Computed values

Q: What does PBEsol give for trigonal IrNiCu (P3m1, No. 156)?
A: The density of states within about 0.2 eV of the Fermi level is 1.236 states/eV per atom, the mean Fermi velocity is 2.692 10⁵ m/s, the spin polarisation near the Fermi level is -14.52 % and the largest spin moment on one atom is 0.447 μB.

Task: estimate the PET-OMat-S (machine-learned potential) result for rhombohedral bismuth selenide (R3̄m, No. 166).
Answer: energy of formation 0.1 eV/atom
Measurements on it find a formation enthalpy of -145.5 kJ/mol (298.15 K).

Q: What does PBE0 give for monoclinic ScGa₂Y₃N₆ (C2/m, No. 12) (lattice parameters set to ScGa₂In₃N₆ values)?
A: The calculated smallest direct gap is 2.955 eV.

Task: estimate the HSE06 result for an ultrathin sheet of ScSbSeTe₂ (+2.4% equibiaxial in-plane strain).
Answer: calculated smallest direct gap 1.365 eV